Calculated properties

| Crystal | Space group | Theory | ΔHf [eV per atom] |
|---|---|---|---|
| In3Bi | P4/mmm | r2SCAN+rVV10 | 0.04 |
| Sr2NiRh | R3m | r2SCAN+rVV10 | -0.15 |
| La2NiRhSn4 | Amm2 | r²SCAN | -0.77 |
| La3In7 | Cmmm | r²SCAN | -0.59 |
| C7H4O3Pb | P21/c | r2SCAN+rVV10 | -0.44 |
| Zn2RuCl8 | P-1 | r2SCAN+rVV10 | -1.11 |
| Sc3Rh4Ga | R-3m | r²SCAN | -1.04 |
| Rb5NaF6 | C2/m | r²SCAN | -2.84 |